Compound, Symmetry, Theory, Remark, Formation enthalpy [eV/atom]
BaSrMgTe3, Cmcm, optB88-vdW, doubtful: it includes the strain energy of another functional's geometry, -1.53
Be3Hg5S6Se2, "P3m1, trigonal", HSE06 hybrid DFT, doubtful: it includes the strain energy of another functional's geometry, -0.41
La3YSb4, "Cmmm, orthorhombic", DFT (PBEsol), -, -1.23
ordered Cd0.25Hg0.75SnSe, "P3m1, trigonal", DFT-LDA, doubtful: it includes the strain energy of another functional's geometry, -0.23
Ti2NbMg, "P4/mmm, tetragonal", DFT (PBEsol), -, 0.08
ScHf3Ti2, "Amm2, orthorhombic", r2SCAN meta-GGA, -, 0.03
YPt2Zn, I4/mmm, PET-OMAD-S (machine-learned potential), -, -0.85
TaNbAsP, Pc, SOGGA, -, -0.88